Calculated properties

α-Al2O3 (space group R-3c), Zn on Al's site next to interstitial H, charge -1, spin 1/2, about C3 symmetry, nucleus: O with 4 Al at 1.82 to 2.03 Å, 4.27 Å from the atom with the most spin, mean of 3 alike by hybrid DFT (HSE06) (remark: this charge is never the stable one) => oxygen-17 hyperfine interaction tensor eigenvalue closest to zero -1.60 MHz, oxygen-17 hyperfine interaction tensor eigenvalue with the middle absolute value -1.64 MHz, ¹⁷O principal hyperfine coupling constant (largest in magnitude) -2.96 MHz, core-polarization contribution to the ¹⁷O isotropic hyperfine coupling constant 0.24 MHz
monoclinic hafnium(IV) oxide, tin–zirconium defect pair (Sn_Hf–Zr_Hf), charge -1, spin 1/2, about C1 symmetry, nucleus: O with 3 Hf at 2.12 to 2.19 Å and 1 Sn at 2.31 Å, 2.31 Å from the atom with the most spin by hybrid DFT (HSE06) (remark: this charge is never the stable one) => oxygen-17 hyperfine interaction tensor eigenvalue closest to zero -92.6 MHz, oxygen-17 hyperfine interaction tensor eigenvalue with the middle absolute value -92.9 MHz, ¹⁷O principal hyperfine coupling constant (largest in magnitude) -129 MHz, core-polarization contribution to the ¹⁷O isotropic hyperfine coupling constant 8.44 MHz
periclase (magnesium monoxide), fluorine–titanium defect pair (F_O–Ti_Mg), charge 0, spin 3/2, about Cs symmetry, nucleus: O with 6 Mg at 2.10 to 2.13 Å, 3.58 Å from the atom with the most spin, mean of 2 alike by hybrid DFT (HSE06) => oxygen-17 hyperfine interaction tensor eigenvalue closest to zero -3.92 MHz, oxygen-17 hyperfine interaction tensor eigenvalue with the middle absolute value -3.96 MHz, ¹⁷O principal hyperfine coupling constant (largest in magnitude) -5.34 MHz, core-polarization contribution to the ¹⁷O isotropic hyperfine coupling constant 0.13 MHz
monoclinic ZrO2 (space group P21/c), Pt on Zr's site, charge -1, spin 1/2, about C1 symmetry, nucleus: O with 1 Pt at 2.12 Å and 3 Zr at 2.16 to 2.31 Å, 2.12 Å from the atom with the most spin by hybrid DFT (HSE06) (remark: this charge is never the stable one) => oxygen-17 hyperfine interaction tensor eigenvalue closest to zero -5.39 MHz, oxygen-17 hyperfine interaction tensor eigenvalue with the middle absolute value -5.45 MHz, ¹⁷O principal hyperfine coupling constant (largest in magnitude) -12.6 MHz, core-polarization contribution to the ¹⁷O isotropic hyperfine coupling constant 1.31 MHz
alpha-quartz SiO2 (space group P3221), As on Si's site next to Zr on Si's site, charge 0, spin 1/2, about C1 symmetry, nucleus: O with 1 As at 1.72 Å and 1 Zr at 1.98 Å, 1.72 Å from the atom with the most spin by hybrid DFT (HSE06) (remark: this charge is never the stable one) => oxygen-17 hyperfine interaction tensor eigenvalue closest to zero -0.42 MHz, oxygen-17 hyperfine interaction tensor eigenvalue with the middle absolute value -0.72 MHz, ¹⁷O principal hyperfine coupling constant (largest in magnitude) -16.8 MHz, core-polarization contribution to the ¹⁷O isotropic hyperfine coupling constant 3.50 MHz
anatase (titanium(IV) oxide), substitutional cobalt impurity at the titanium site (Co_Ti), charge -1, spin 2, about Cs symmetry, nucleus: O with 2 Ti at 1.86 to 1.94 Å and 1 Co at 1.99 Å, 1.99 Å from the atom with the most spin, mean of 2 alike by hybrid DFT (HSE06) => oxygen-17 hyperfine interaction tensor eigenvalue closest to zero -12.9 MHz, oxygen-17 hyperfine interaction tensor eigenvalue with the middle absolute value -15.6 MHz, ¹⁷O principal hyperfine coupling constant (largest in magnitude) -23.0 MHz, core-polarization contribution to the ¹⁷O isotropic hyperfine coupling constant 2.73 MHz
hafnium zirconate (HfZrO₄) (space group Pc), aluminum–tungsten defect pair (Al_Hf–W_Hf), polar orthorhombic phase, Hf and Zr in alternate (001) planes, charge -1, spin 1, about C1 symmetry, nucleus: O with 1 W at 2.06 Å, 1 Hf at 2.13 Å and 1 Zr at 2.14 Å, 2.06 Å from the atom with the most spin by hybrid DFT (HSE06) => oxygen-17 hyperfine interaction tensor eigenvalue closest to zero -0.43 MHz, oxygen-17 hyperfine interaction tensor eigenvalue with the middle absolute value 0.56 MHz, ¹⁷O principal hyperfine coupling constant (largest in magnitude) 7.29 MHz, core-polarization contribution to the ¹⁷O isotropic hyperfine coupling constant 1.78 MHz